Simulation summary

TaCo2Al (space group Fm-3m) (-1.5% biaxial strain in the (001) plane) was studied in EAM (force field), where its strain-induced change in total energy equals -1.163 meV/atom and its mean in-plane normal stress in the tension-positive convention equals 1.199 GPa. Al3AsSb2 (space group P3m1) (-2.4% biaxial strain in the (0001) plane) was studied in DFT (PBEsol), where its strain-induced change in total energy equals 12.70 meV/atom and its mean in-plane normal stress in the tension-positive convention equals -3.189 GPa. Within r2SCAN meta-GGA, Al2B2P3As (space group P3m1) (+3% shear strain between [0001] and [11-20]) is found to have a strain-induced change in total energy of 2.307 meV/atom and a tangential stress of 1.499 GPa. Zr2N2O (space group I4/mmm) (+1.6% biaxial strain in the (001) plane) was studied in LAK, where its strain-induced change in total energy equals 5.413 meV/atom and its mean in-plane normal stress in the tension-positive convention equals 3.167 GPa. Within optB88-vdW, Ag2AlBS4 (space group I-4) (+1.5% biaxial strain in the (001) plane) is found to have a strain-induced change in total energy of 1.874 meV/atom and a mean in-plane normal stress in the tension-positive convention of 0.977 GPa. HgZn3S2Se2 (space group Pm) (+3% uniaxial strain along [100], other dimensions held) was studied in SOGGA, where its strain-induced change in total energy equals 7.122 meV/atom and its applied uniaxial stress (σ > 0 for tension) equals 3.551 GPa. Zn3CdO2S2 (space group C2) (+3% biaxial strain in the (001) plane, other dimensions held) was studied in DFT (PBEsol), where its strain-induced change in total energy equals 18.05 meV/atom and its mean in-plane normal stress in the tension-positive convention equals 5.634 GPa. Within rigid-ion Morse (force field), ZnGeO3 (space group Amm2) (+1.6% uniaxial strain along [010]) is found to have a strain-induced change in total energy of 2.182 meV/atom and an applied uniaxial stress (σ > 0 for tension) of 3.142 GPa. SrMgS2O8 (space group R-3) (+3% biaxial strain in the (0001) plane) was studied in vdW-DF3-opt1, where its strain-induced change in total energy equals 8.062 meV/atom and its mean in-plane normal stress in the tension-positive convention equals 3.734 GPa. ScGaAl2N4 (space group P-42m) (+1.5% biaxial strain in the (001) plane, other dimensions held) was studied in r2SCAN+rVV10, where its strain-induced change in total energy equals 6.108 meV/atom and its mean in-plane normal stress in the tension-positive convention equals 5.757 GPa. 6H-SiC (space group P63mc) (+0.8% biaxial strain in the (0001) plane) was studied in MEAM (force field), where its strain-induced change in total energy equals 2.366 meV/atom and its mean in-plane normal stress in the tension-positive convention equals 4.535 GPa. SrCa3Te2S2 (space group Cmmm) (+1.5% biaxial strain in the (001) plane) was studied in PET-MAD-S 1.6 (machine-learned potential), where its strain-induced change in total energy equals 3.803 meV/atom and its mean in-plane normal stress in the tension-positive convention equals 1.341 GPa. InGaAlAs3 (space group P3m1) (+3% uniaxial strain along [0001], other dimensions held) was studied in DFT (PBEsol), where its strain-induced change in total energy equals 8.398 meV/atom and its applied uniaxial stress (σ > 0 for tension) equals 3.554 GPa. SrAl2C2 (space group P-3m1) (+0.8% biaxial strain in the (0001) plane) was studied in r2SCAN meta-GGA, where its strain-induced change in total energy equals 1.634 meV/atom and its mean in-plane normal stress in the tension-positive convention equals 2.348 GPa. Within PET-MAD-S 1.6+D3(BJ) (machine-learned potential), MgZrTeO6 (space group P312) (+3% biaxial strain in the (11-20) plane, other dimensions held) is found to have a strain-induced change in total energy of 16.79 meV/atom and a mean in-plane normal stress in the tension-positive convention of 6.776 GPa. Within PET-OMAD-S (machine-learned potential), ordered Sn0.2Si0.3Ge0.5 (space group R3m) (+2.25% shear strain between [0001] and [1-100]) is found to have a strain-induced change in total energy of 0.999 meV/atom and a tangential stress of 0.574 GPa. Within MACE-MPA-0 (machine-learned potential), Ir4P4Te3S (space group R3) (-3% biaxial strain in the (0001) plane) is found to have a strain-induced change in total energy of 32.94 meV/atom and a mean in-plane normal stress in the tension-positive convention of -10.14 GPa. Within GFN1-xTB (tight binding), B3N2P (space group I-4m2) (+1.5% biaxial strain in the (110) plane) is found to have a strain-induced change in total energy of 6.175 meV/atom and a mean in-plane normal stress in the tension-positive convention of 8.295 GPa. AlGa2NAs2 (space group Imm2) (+2.25% uniaxial strain along [100], other dimensions held) was studied in r2SCAN meta-GGA, where its strain-induced change in total energy equals 5.661 meV/atom and its applied uniaxial stress (σ > 0 for tension) equals 4.372 GPa. SrCoO6Br (space group P312) (+1% uniaxial strain along [0001], other dimensions held) was studied in DFT (PBEsol), where its strain-induced change in total energy equals 0.551 meV/atom and its applied uniaxial stress (σ > 0 for tension) equals 1.412 GPa. Within DFT (PBEsol), Cd3ZnSeTe3 (space group R3m) (-0.75% biaxial strain in the (10-10) plane) is found to have a strain-induced change in total energy of 0.776 meV/atom and a mean in-plane normal stress in the tension-positive convention of -0.536 GPa. Ga5Al3Sb4As4 (space group Amm2) (-3% uniaxial strain along [100]) was studied in PET-OMat-S (machine-learned potential), where its strain-induced change in total energy equals 6.806 meV/atom and its applied uniaxial stress (σ > 0 for tension) equals -2.768 GPa. Zn2SiGeSe6 (space group R3) (-1.5% uniaxial strain along [0001]) was studied in r2SCAN+D3(BJ), where its strain-induced change in total energy equals 0.587 meV/atom and its applied uniaxial stress (σ > 0 for tension) equals -0.588 GPa. AlB5P5As (space group Pm) (+2% uniaxial strain along [010]) was studied in rMS-RPBEl, where its strain-induced change in total energy equals 4.436 meV/atom and its applied uniaxial stress (σ > 0 for tension) equals 5.416 GPa. Rb2TeO2F4 (space group I4/m) (-1.6% uniaxial strain along [001]) was studied in r2SCAN meta-GGA, where its strain-induced change in total energy equals 0.216 meV/atom and its applied uniaxial stress (σ > 0 for tension) equals -0.219 GPa. LiCa2AgBr6 (space group R3) (+4.5% uniaxial strain along [1-100]) was studied in PET-OMat-S (machine-learned potential), where its strain-induced change in total energy equals 3.492 meV/atom and its applied uniaxial stress (σ > 0 for tension) equals 0.821 GPa. Within DFT (PBEsol), InGaAlN3 (space group P3m1) (+2% uniaxial strain along [0001], other dimensions held) is found to have a strain-induced change in total energy of 5.335 meV/atom and an applied uniaxial stress (σ > 0 for tension) of 6.926 GPa. Within PET-OMAD-S (machine-learned potential), wurtzite InN (space group P63mc) (+1.5% shear strain between [1-100] and [0001]) is found to have a strain-induced change in total energy of 0.495 meV/atom and a tangential stress of 0.667 GPa. alpha-ZnP2 (space group P43212) (+2% biaxial strain in the (001) plane) was studied in DFT (PBEsol), where its strain-induced change in total energy equals 6.561 meV/atom and its mean in-plane normal stress in the tension-positive convention equals 2.669 GPa. Within MACE-MPA-0+D3(BJ) (machine-learned potential), Se2S (space group C2) (+2.4% biaxial strain in the (010) plane, other dimensions held) is found to have a strain-induced change in total energy of 4.753 meV/atom and a mean in-plane normal stress in the tension-positive convention of 1.077 GPa. Zn2Ga2O5 (space group R3m) (-3% biaxial strain in the (10-10) plane) was studied in r2SCAN meta-GGA, where its strain-induced change in total energy equals 14.27 meV/atom and its mean in-plane normal stress in the tension-positive convention equals -6.966 GPa. Within rigid-ion Morse (force field), ordered Mg0.75Zn0.25O (space group P3m1) (+2% uniaxial strain along [0001], other dimensions held) is found to have a strain-induced change in total energy of 2.722 meV/atom and an applied uniaxial stress (σ > 0 for tension) of 3.655 GPa.